With r2SCAN+rVV10, we obtain for a C atom (bonded to 2 O and C) of intact adsorbed EtCOOH on bare α-Al2O3(0001) (coverage 0.73 per nm²) (remark: at best metastable, as a reacted form is lower) a minimum C–O bond length of 1.24 Å, a distance from C to its farthest bonded O neighbor of 1.32 Å, a C-C bond distance of 1.48 Å and a height z (z = 0 at the top heavy atom of the adsorbate-free surface) of 3.0 Å.